(100)-oriented RbMnSe2 surface [I-4m2, tetragonal], d_slab = 7.9 Å / vdW-DF-cx / work function: 4.12 eV
Mg2GaPN4 [Pmn21, orthorhombic] / DFT (PBEsol) / Hill shear modulus: 82.48 GPa / Young's modulus E in the Hill approximation: 211.9 GPa / ν_VRH: 0.284
Ta2W, (001) film, about 10 Å thick, with Nb for the outermost Ta / DFT (PBEsol) / electronic density of states near the Fermi level (within about 0.2 eV): 1.139 states/eV per atom
WTe2 [P-6m2, hexagonal], free-standing 2D crystal, 1-layer-thick film / rev-vdW-DF2 / electron affinity χ: 3.77 eV
In2Bi3Sb [P-6m2, hexagonal] / PET-OMat-S (machine-learned potential) / formation enthalpy: 0.09 eV per atom
Sr2Al7Si [P-4m2], neutral Al vacancy (site 4 of 5), 40-atom cell, from the pure elements / DFT (r2SCAN) / ΔEf: 0.55 eV
Sc2ZrO [Cmmm, orthorhombic] / DFT (PBEsol) / B0: 102 GPa
Y4Zr3O12 [P-1, triclinic] / hybrid DFT (HSE06) / computed max. energy gap near EF: 5.868 eV / computed energy of the lowest unoccupied state relative to the highest occupied state: 5.868 eV
ZnO [R3m] / hybrid DFT (HSE06) / computed max. energy gap near EF: 2.498 eV / computed energy of the lowest unoccupied state relative to the highest occupied state: 2.498 eV; vs experiment: ZnO (phase not stated): band gap = 3.35 eV (bulk, listed as optical band gap)
YAgS2 [P2/m], (100) surface, 13.0 Å film / HISS / ionization energy: 5.83 eV
(110)-oriented half-Heusler NbCoGe surface, d_slab = 10.0 Å / DFT (r2SCAN) (remark: doubtful: the gap is so narrow that the bands may be crossed or inverted) / computed lowest direct bandgap: 0.108 eV
(100)-oriented Fe4ZnGa surface [C2/m, monoclinic], d_slab = 3.5 Å / DFT (PBEsol) / net magnetization: 1.72 μB per atom
(010)-oriented W2Ga2Al7 surface [C2/m, monoclinic], d_slab = 12.2 Å / DFT (r2SCAN) / surface energy σ: 1.42 J/m²
hexagonal Pt2Si / DFT-LDA / electronic density of states near the Fermi level (within about 0.4 eV): 0.209 states/eV per atom
CaTcF6 [Fm-3m], neutral Tc vacancy, 32-atom cell, from the pure elements / PET-OMat-S (machine-learned potential) / ΔEf: 13.99 eV
ordered PtSSe0.5Te0.5 [P2/m, monoclinic], neutral V(Te) defect, simulation box of 24 atoms / hybrid DFT (HSE06) / electronic density of states near the Fermi level (within about 0.4 eV): 0.169 states/eV per atom
Pd4Au2Ag [P1, triclinic], neutral V(Pd) defect (site 8 of 8), simulation box of 28 atoms / HSE12s / electronic density of states near the Fermi level (within about 0.4 eV): 0.572 states/eV per atom
(0001)-oriented Er surface [P63/mmc, hexagonal], d_slab = 8.6 Å / DFT (PBEsol) / average nearest-neighbour interatomic distance: 3.505 Å / extent of the slab's atomic coordinates along the surface normal: 5.710 Å / min. internuclear distance: 3.505 Å
(10-11)-oriented Fe3SnGe surface [R-3m, rhombohedral], d_slab = 8.5 Å / DFT (r2SCAN) / electronic density of states near the Fermi level (within about 0.2 eV): 0.522 states/eV per atom / electron spin polarization in an energy window around EF: -22.23 % / maximum spin magnetic moment on a single atom: 2.962 Bohr magnetons
Ag2VPO6 [C2/m, monoclinic] / DFT (PBEsol) / average distance between V and its 2 nearest neighbours: 1.673 Å
Ba3In2Bi2Sb2 [Cm, monoclinic] / AM05 (remark: doubtful: it includes the strain energy of another functional's geometry) / ΔE_mix vs. C2/m Ba3In2Bi4 and C2/m Ba3In2Sb4: 2.795 meV/atom
Ag3Ga2AlSeS5 [P1, triclinic] / DFT (PBEsol) / electron effective mass m*: 0.15 m_0
Sc2H2ClBr3 [P3m1, trigonal] / mTASK / computed max. energy gap near EF: 3.811 eV / computed energy of the lowest unoccupied state relative to the highest occupied state: 3.811 eV
ZnIn2S4, sheet / HSE12s / computed energy of the lowest unoccupied state relative to the highest occupied state: 0.325 eV